Calculations on a C atom (in C7H12HfNS; bonded to H, 2 C and Hf; one of 5 alike) of the adsorbed product of the step O-Hf(C5H5)(NMe2)2* + H2S → O-Hf(C5H5)(NMe2)(SH)* + HNMe2 (earlier: HfCp(NMe2)3 binds at O-H and loses NMe2 as HNMe2) on hydroxylated α-cristobalite SiO₂(101) (single silanols, 4.9 OH/nm²) (at a coverage of 0.61/nm²) with r²SCAN on r²SCAN+rVV10 geometries (remark: the product may have lower forms) yield a Bader charge on C in the ground state of -0.13 e, a net Bader charge of the core-ionized carbon atom, core-hole charge included of -1.28 e, a screening electrons gained by the adsorbate with the core hole (Bader count, which overstates charge transfer) of 0.11 and a range of initial-state C 1s core-level shifts among like atoms (max − min) of 0.12 eV. Calculations on a C atom (in C9H24NO3Si, which has no bond to the surface; bonded to 2 H, O and C; 3.9 Å above the adsorbate-free surface's top heavy atom) of reacted (3-aminopropyl)triethoxysilane (turned into C9H24NO3Si (with H from the slab, with no bond to the surface)) on Ru(0001) surface with a monolayer of hydrogen adsorbed at fcc hollow sites (at a coverage of 0.63/nm²) with r²SCAN on r²SCAN+rVV10 geometries (remark: other products may be lower; the hole is probably overscreened in this small cell) yield a net Bader charge of the core-ionized carbon atom, core-hole charge included of -0.59 e and a screening electrons gained by the adsorbate with the core hole (Bader count, which overstates charge transfer) of 0.21.